First-principles data

Calculations on the recoil ejection of F from the surface of fluorinated α-Al2O3(1-102), with 8.2 terminal F and 8.2 bridging F per nm² (kick along the outward normal to the F atom, which has 1 F-Al bond to the surface and lies 0.01 Å below the highest atom, 1.22 nm² cell at 0 K, one trajectory after a recoil of 8.636 eV) with r²SCAN molecular dynamics yield a force pulling the F back (at 6 fs) of 4.94 eV/Å, a force pulling the F back (at 13.19 fs) of 4.01 eV/Å, a force pulling the F back (at 20.64 fs) of 3.17 eV/Å, a force pulling the F back (at 32 fs) of 1.50 eV/Å, a force pulling the F back (at 46.33 fs) of 0.73 eV/Å and a force pulling the F back (at 63.42 fs) of 0.31 eV/Å.

Calculations on gaseous CrO2Br2 (name: dibromodioxochromium) with ωB97M-V//ωB97X-D3(BJ) (remark: not checked against measurements; the double hybrid and the other functionals disagree) yield a vertical ionization energy of 10.93 eV.

Calculations on the gas-phase ion-pair dissociation e⁻ + CClBrI → CClI⁺ + Br⁻ + e⁻ with r²SCAN-D4//ωB97X-D3(BJ) (remark: not checked against measurements) yield a thermochemical threshold energy at 0 K of 7.56 eV.

With transition-state theory on optB88-vdW//r²SCAN+rVV10, we obtain for the reaction [S]* + Hf(NO3)4 → NO3* + [S]Hf(NO3)3* at a full inhibitor layer of butanethiol (bound by BuSH → C4H9* + S* + ½ H2; 2.7 per nm²), less one molecule per cell, on bare (110) face of tungsten (1.48 nm² cell, gas at 10 Pa) (remark: not checked against measurements; an upper limit; other bonds change too; with estimated vibrations) a log10 of the net rate per site in s⁻¹, ignoring competing reactions (150 °C) of 4.1, a log10 of the net rate per site in s⁻¹, ignoring competing reactions (250 °C) of 4.0 and a log10 of the net rate per site in s⁻¹, ignoring competing reactions (350 °C) of 4.0.